Simulation summary

## ordered Ba0.875Sr0.125 in No. 229
r2SCAN, from the elastic constants results
longitudinal sound velocity vl (polycrystalline average): 2.22 km s⁻¹
polycrystalline shear wave velocity vs: 1.33 km s⁻¹
ΘD (elastic): 107 K

## NaTa(BO3)2 in No. 148
r2SCAN, from the elastic constants results
longitudinal sound velocity vl (polycrystalline average): 5.05 km s⁻¹
polycrystalline shear wave velocity vs: 3.01 km s⁻¹
ΘD (elastic): 396 K

## irarsite (IrAsS) in P213
r2SCAN, from the elastic constants results
longitudinal sound velocity vl (polycrystalline average): 5.85 km s⁻¹
polycrystalline shear wave velocity vs: 3.49 km s⁻¹
ΘD (elastic): 450 K